Simulation summary

SCAN run on SnSi3CGe3 in Cm (remark: doubtful: it includes the strain energy of another functional's geometry) finished: heat of formation = 0.2 eV per atom
PBEsol run on MnFe3 in P4/mmm (remark: doubtful: it includes the strain energy of another functional's geometry) finished: heat of formation = 0.1 eV per atom